Simulation summary

Calculations on vacancy-assisted calcium migration in OsAl (Pm3̄m, No. 221) (on Os's site, paired with a vacancy of Os) with optB86b-vdW on r2SCAN geometries (remark: not checked against measurements; an upper bound; activation energies built on it missed their lab check) yield a migration energy for three-dimensional diffusion of 2.76 eV and a highest saddle-point energy for solute jumps, relative to the most stable solute–vacancy pair of 0.72 eV.